DFT results

formula; space group; theory; remark; highest zone-center phonon frequency [cm⁻¹]
Ir3Pt2Ni; No. 12; HSE; without LO-TO splitting; 243